Calculated properties

In2O3 (amorphous), O atom (bonded to 3 In; 2.69 Å from the defect) at interstitial H (charge -1; as a hydroxyl; nearest metals In at 2.6 Å, In at 2.7 Å, In at 2.9 Å, In at 3.2 Å and In at 3.2 Å) | HSE06 on r2SCAN geometries (remark: such values missed their lab check; a learned potential made the glass; metals trap two of the electrons, and in HSE06 such forms are almost never as stable as charge +1; includes a lasting rearrangement of the glass) | quadrupole coupling C_Q of ¹⁷O: 4.08 MHz
ε-TaN(10-11), N termination, with C in a subsurface interstitial site, C areal density 1.2 nm⁻², energetically preferred site in the top 2.15 Å of the solid | BEEF-vdW on rescaled rev-vdW-DF2 geometries (remark: the same calculation in rev-vdW-DF2 missed its lab check on pure metals; a host atom moved far off its site; metastable, as a structure with a displaced host atom lies lower) | absorption energy (C taken from gaseous CH4 minus 2 H2, negative if exothermic): 2.40 eV | energy relative to C on the surface: 0.59 eV
amorphous SiO2 with 1.4 free OH groups per square nanometre, reaction Si(Me2amd)* + H(Me2amd)(g) → Si(Me2amd)2* + H* (on O) (Me2amd = N,N'-dimethylacetamidinate) at a top Si atom (originally bonded to 4 O), lateral cell area of 1.45 nm² | rev-vdW-DF2//r2SCAN+rVV10 (remark: not checked against measurements; a state may be metastable; another Si also takes a fifth neighbour, which the equation doesn't show; one patch of a glass that a learned potential made; the site is in a strained three-membered ring; the surface is metastable, as it has a lower form) | reaction energy of the ligand's uptake: -0.22 eV
β-gallia [C2/m, monoclinic], S–vacancy defect pair (S_O–V_O), on O bonded to 3 Ga at 1.91 Å on average and O bonded to 4 Ga at 2.01 Å on average, magnetization 0 μB per cell at charge +2 and 1 μB per cell at charge +1, not the lowest-energy form at charge +1 | HISS (remark: one charge is never the lowest (negative U); from an extrapolated curve; such barriers missed their lab check, and real ones can be far lower) | classical capture barrier from the configuration-coordinate curves (electron capture at charge +2): 0.06 eV | Marcus capture barrier (electron capture at charge +2): 0.09 eV
ferroelectric o-phase (Pca21) HfO2 (001) layer between two grounded Ti-terminated TiN (111) contacts, 8 cation planes thick, rock-salt TiN strained to fit the film, abrupt single-domain model, polarization counted from cubic fluorite, with 1/2 O removed and 1/2 N added for each outermost cation at its top interface, polarized away from the top interface | RPBE on r2SCAN+rVV10 geometries (remark: not checked against measurements) | shift of the top interface's electron barrier from the stoichiometric interface's: 0.39 eV
gas-phase ion-pair formation e⁻ + AsH(OiPr)2 → AsH(OiPr)⁻ + OiPr⁺ (rearranged) + e⁻ | ωB97M-V//ωB97X-D3(BJ) (remark: not checked against measurements) | thermochemical threshold energy at 0 K: 7.66 eV
elementary step RuCl2(CO)3* → RuCl(CO)3* + Cl* on NH-covered Ru(0001) with 7.9 preadsorbed NH per nm², simulation cell of 1.02 nm² in the surface plane | RPBE//rev-vdW-DF2 (remark: the barrier may be too high, as the path starts above the reactants' lowest state; the layer rearranges into a higher form than its reference, and a lower one may exist) | energy of the transition state relative to the gas-phase reactant: 0.05 eV | energy of the transition state less that on the clean surface, both relative to the gas: 2.74 eV
gaseous PdF(hfac), name: fluoro(hexafluoroacetylacetonato)palladium | binary-encounter-Bethe (BEB) theory on Hartree-Fock orbitals with an ωB97M-V threshold (remark: not checked against measurements) | peak total electron-impact ionization cross section: 19.6 Å² | electron energy at the peak of the ionization cross section: 114 eV
interstitial Cu near the interface of amorphous HfO2 on amorphous In3GaZn2O8, 0.5 Å into the amorphous In3GaZn2O8 from interface 2, bonded to 4 O + 1 Zn at charge +3, bonded to 2 O + 1 Zn at charge +1 | TASK (remark: one site in one model; the glass itself may hold the carrier; includes a wider rearrangement of the stack; not converged with the cell's size) | transition level above valence band of amorphous In3GaZn2O8 (+3/+2): 0.17 eV
WC (tungsten carbide) [P-6m2, hexagonal], WC prototype, tensile loading in the [0001] direction at fixed hydrostatic pressure P = 8 GPa, other stresses relaxed, stress and strain referenced to equilibrium at P | r²SCAN | transverse strain (along [2-1-10], at 1% tensile strain): -0.2 % | transverse strain (along [2-1-10], at 2.5% tensile strain): -0.5 % | transverse strain (along [2-1-10], at 5% tensile strain): -0.8 % | transverse strain (along [2-1-10], at 7.5% tensile strain): -1.2 % | transverse strain (along [2-1-10], at 10% tensile strain): -1.6 % | transverse strain (along [2-1-10], at 12.5% tensile strain): -1.9 %
the gas-phase reaction MgCp(OMe) → MgCp + OMe | a collision-limit estimate on ωB97M(2)//PBE0-D3(BJ) (remark: not checked against measurements) | log10 of an upper bound on the high-pressure rate constant in s⁻¹ (200 °C): -24.5 | log10 of an upper bound on the high-pressure rate constant in s⁻¹ (300 °C): -17.1 | log10 of an upper bound on the high-pressure rate constant in s⁻¹ (400 °C): -11.9
single O atom on RhAl(110) (Al/Rh termination) with 5.9 preadsorbed Al(CH3) per nm², simulation cell of 1.01 nm² in the surface plane | r2SCAN+rVV10//rev-vdW-DF2 (remark: the same calculation in rev-vdW-DF2 missed its lab check on clean surfaces; an adsorbed state may be short-lived) | formation energy (against H2O(g) and H2(g)): 0.71 eV | change in adsorption energy from the clean surface (positive if weaker): 1.30 eV
bare iridium (111) substrate, band of the skeletal bend at N bonded to two C and two Ir (mixed with the skeletal bend at Ir bonded to 9 Ir and N; the 3rd highest in wavenumber of 3 such; one mode per cell) at the reacting site before the step NMe2* + H* → HNMe2 (earlier: HNMe2 dissociates at a bond to H), lateral cell size 1.0 nm² | PBEsol (remark: such values missed their lab check in r2SCAN+rVV10) | harmonic wavenumber: 335 cm-1
hydroxylated (1-102) surface of α-Al2O3, with 4.1 terminal and 4.1 bridging OH per square nanometre, ordered monolayer of the aminosilane C22H49NSi (O-H* + R-SiMe2(NMe2) → O-SiMe2R* + HNMe2, R = octadecyl), 2.74 molecules/nm², 2 per cell | BEEF-vdW on rev-vdW-DF2 geometries (remark: this kind of calculation missed its lab check; such changes were mostly too negative) | change in work function on coating (the step in the vacuum level, with no band bending): 0.15 eV
amorphous In-Zn oxide (In:Zn = 1:5), O atom (neighbours Zn at 1.96 Å (which has 4 O), Zn at 1.99 Å (4 O), In at 2.12 Å (5 O), Zn at 2.19 Å (5 O)), defect-free, quenched sample 1, rearranged to a lower form, 1 eV broadening, energy scale calibrated to ZnO's measured peak | r2SCAN with half a core hole (remark: not checked against measurements; a learned potential made the glass) | peak cross-section of the O K-edge absorption (1st of 3 peaks): 1.05 Mb | peak cross-section of the O K-edge absorption (2nd of 3 peaks): 1.11 Mb | peak cross-section of the O K-edge absorption (3rd of 3 peaks): 0.44 Mb
rock salt AlN with Be on 12.5% of the cation sites and Sn on 12.5% of the cation sites, stress-free, one quasi-random Al36Be6Sn6N48 cell | r2SCAN+rVV10 (remark: not checked against measurements) | lattice constant a: 4.115 Å